Simulation summary

Co<sub>6</sub>ZnGeC<sub>2</sub> in P4/mmm, (001)-plane biaxial strain: +1.6%
functional: PBEsol
remark: doubtful
density of states within about 0.2 eV of the Fermi level: 0.616 states/eV per atom

ZrGeSi<sub>2</sub>O<sub>8</sub> in Pm
functional: PBEsol
remark: doubtful: it includes the strain energy of another functional's geometry
energy of formation: -2.55 eV/atom

Mg<sub>4</sub>SnSe<sub>4</sub>Te in R3m
functional: PBEsol
hole mass (harmonic mean over directions): 0.598 m_e

Co<sub>2</sub>PtNi<sub>9</sub> in P4/mmm
functional: RPBE
net moment: 0.79 μB/atom

Mg<sub>4</sub>SnGeSi<sub>2</sub>O<sub>12</sub> in P1, (100)-plane biaxial strain: -1%
functional: PBEsol
mean electron mass: 0.46 m_e

Cu<sub>2</sub>GaAlO<sub>4</sub> in C2/m
functional: r2SCAN
mean electron mass: 0.55 m_e

Na<sub>5</sub>CoSO<sub>2</sub> in P4/mmm, (001)-plane biaxial strain: -1.5%
functional: PBE
strain normal to the (001) plane: 0.678 %

MgSn<sub>5</sub>O<sub>6</sub> in P4mm
functional: r2SCAN+D3(BJ)
mean electron mass: 0.37 m_e

InGaNAs in P3m1
functional: PBE
density of states within about 0.2 eV of the Fermi level: 0.330 states/eV per atom
mean Fermi velocity: 4.484 10⁵ m/s

FeCo3 in Pmm2
functional: optB86b-vdW
net moment: 1.80 μB/atom

CSi5 in P3m1
functional: r2SCAN
density: 2.520 g/cm³
mean distance to the nearest neighbour: 2.129 Å
lattice constant a: 3.597 Å
lattice constant c: 8.967 Å
mean distance from the C site to its 4 nearest neighbours: 2.092 Å

LaIr<sub>3</sub>Ge<sub>2</sub> in P6/mmm, [1-100] axis strained uniaxially by +3%
functional: PBEsol
lattice constant a: 5.753 Å
lattice constant c: 3.771 Å
density: 13.46 g/cm³
mean distance to the nearest neighbour: 2.627 Å
shortest distance from Ir to its first shell of neighbours: 2.494 Å
longest distance from Ir to its first shell of neighbours: 2.876 Å